According to scalar-relativistic Hartree-Fock, an isolated neutral Lu–Lu atom pair (lowest electronic state found, relative to the separate atoms) (remark: not checked against measurements) has an interaction energy (1.5 Å apart) of 31.20 eV, an interaction energy (1.6 Å apart) of 21.71 eV, an interaction energy (1.8 Å apart) of 10.71 eV, an interaction energy (2 Å apart) of 5.306 eV, an interaction energy (2.2 Å apart) of 2.624 eV and an interaction energy (2.4 Å apart) of 1.013 eV.